formula  system  functional  remark  result
gas-phase reaction AlMe2Et → AlMe2 + Et  -  CCSD(T)//PBE0-D3(BJ)  not checked against measurements  ΔH_diss(298 K) of the bond 321.8 kJ/mol
low-density a-InGaZnO4 (ρ = 5.53 g/cm³)  Zn atom (neighbours O at 1.91, 1.92 and 1.98 Å; H at 1.75 Å; nearest metal Zn at 3.09 Å; 1.75 Å from the defect) at interstitial H (charge 0; as H on metal; nearest metals Zn at 1.7 Å, Zn at 1.8 Å, Ga at 3.1 Å, Zn at 3.4 Å and Ga at 3.6 Å)  LAK on r2SCAN geometries  a learned potential made the glass; the structure isn't a minimum in HSE06; this form is never the stable one in HSE06  s-projected atomic spin population (PAW sphere) -0.005 electrons; p-orbital spin population in the atom's PAW sphere 0.019 electrons; d component of the site-projected spin magnetisation (PAW sphere) 0.054 electrons
(Be, Zr)-codoped w-GaN with Be on 8.33% and Zr on 8.33% of cation sites  stress-free, one quasi-random Ga40Be4Zr4N48 cell  r²SCAN  not checked against measurements  static dielectric constant perpendicular to c at fixed strain 10.54; static k value along c at fixed strain 12.58
single Zr atom on freestanding pristine monolayer MoSe2 in the 1H phase  -  HSE06+rVV10 on r2SCAN+rVV10 geometries  not checked against measurements; a trap on the path costs more to leave; assumes that the spin changes freely; this method shows no barrier at that structure  Eb for penetration through the sheet, from the landing site -0.02 eV
substitutional Re on the Mo site with an adjacent H adatom in freestanding single-layer 2H-MoS2  -  r2SCAN+rVV10  not checked against measurements  formation energy when neutral (from hcp Re, H2 gas and bcc Mo) 2.74 eV
D024 Pd3Ti  r2SCAN structure  r2SCAN + SOC  -  ⟨vF⟩ 4.19 ×10⁵ m/s
Al(CH2CHCH2)(CH3)* → Al(CH2CHCH2)* + CH3* on Al/Rh-terminated RhAl(110)  -  harmonic transition-state theory on optB88-vdW//rev-vdW-DF2  the same calculation in rev-vdW-DF2 missed its lab check on barriers  log10 kf(200 °C) in s⁻¹ 4.8; log10 kf(300 °C) in s⁻¹ 6.4; log10 kf(400 °C) in s⁻¹ 7.5; base-10 logarithm of the per-site reverse rate constant in s⁻¹ at 300 °C and unit coverages 9.5
baddeleyite-type hafnium oxide  Ti_i center, in its lowest form at each charge  r²SCAN  the spin is unsure; not checked against measurements  (+2/+3) level relative to the valence band maximum 2.46 eV; pressure coefficient of the (+3/+2) transition level relative to the valence band maximum -11 meV/GPa; linear pressure coefficient of E_CBM − ε(+3/+2) 17 meV/GPa
the intermediate in the aqueous oxidation of the Si-Si bond of Si(OH)-Si under the dimer of a nine-atom cage cut from Si(100) and capped with H (a cluster model of silicon) by H2O2  3 further explicit waters, etchant at 1 mol/L, multistep oxidation; at this point: adduct  ωB97M-V/SMD//B3LYP-D4  -  Wiberg bond index of the Si–Si bond to the leaving group 0.89; intrinsic atomic orbital partial charge on the central silicon atom 0.73 e; partial charge on the leaving silicon from intrinsic atomic orbital analysis 0.16 e
gaseous InH3  name: indium trihydride  ωB97M-V//ωB97X-D3(BJ)  -  H 1s weight in the hole orbital created by vertical ionization 67 %; In 5p weight in the hole orbital created by vertical ionization 27 %; root-mean-square (RMS) radius of the orbital from which the electron is removed in vertical ionization 1.8 angstrom
the gas-phase dissociative electron attachment e⁻ + ZrEtCl → ZrEt + Cl⁻  -  r2SCAN-D4//ωB97X-D3(BJ)  not checked against measurements; a ground state's spin is unsure  thermochemical threshold at 0 K 1.91 eV
reactant complex of the gas-phase protolysis MoOCl4 + (CH3)2NNH2 → MoO(CH3N(CH3)NH)Cl3 + HCl  singlet  PW6B95-D3(BJ)//ωB97X-D3(BJ)  not checked against measurements  H − H(separated reactants) at 298 K -80.5 kJ/mol